First-principles data

[DFT-HSE06] rubidium scandium indium fluoride (Rb2ScInF6) (Fm-3m): calculated energy band gap = 4.8 eV
[r2SCAN+rVV10] Ag2SnTe2 (P-3m1): calculated energy band gap = 0.5 eV
[DFT-r2SCAN] Hf3Ni3SbAs3 (R3c): calculated energy band gap = 0.6 eV
[DFT-HSE06] LiCrS (F-43m): calculated energy band gap = 1.2 eV
[DFT-r2SCAN] KAg3Cd(CN)6 (P312): calculated energy band gap = 2.7 eV
[optB86b-vdW] BaPb4Sb2Te3 (R-3m): calculated energy band gap = 0.0 eV
[DFT-HSE06] Sr2PN3 (Cm): calculated energy band gap = 3.4 eV
[DD-r2SCANH with spin-orbit coupling] PbLaSbO6 (P6322): calculated energy band gap = 4.7 eV
[DFT-HSE06] Li5P3O4N4 (P1): calculated energy band gap = 7.2 eV
[DFT-r2SCAN] rhenium iron boride (Re5FeB2) (Amm2): calculated energy band gap = 0.0 eV
[DFT-PBE] Ti2TaRu2Rh intermetallic (P-3m1), without spin polarization: calculated energy band gap = 0.0 eV
[DFT-HSE06] AuTe2Br (Cmcm): calculated energy band gap = 0.0 eV